Computed values

crystal; symmetry; system; functional; result
AuNO2F6; P2/m, monoclinic; pressurized to 1 GPa; rVV10; volume 12.6 Å³ per atom
MgCd2Te3; Cmc21, orthorhombic; at the lattice parameters of MgHg2Te3; r2SCAN; lowest optical phonon at the zone centre (negative if imaginary) 31.64 cm⁻¹